First-principles data

AlMe2Cl adsorbed on fluorinated bixbyite In2O3(111), with 3.4 bridging F per nm², associative (non-dissociative) adsorption at 0.56 nm⁻²
functional: r²SCAN+rVV10
remark: at best metastable, as a reacted form is lower in r2SCAN+rVV10
shortest bond from adsorbate Cl to surface In: 2.58 Å
shortest bond from adsorbate Al to surface O: 1.84 Å
largest change in Al-Cl bond length on adsorption: 0.222 Å
largest change in Al-C bond length on adsorption: 0.012 Å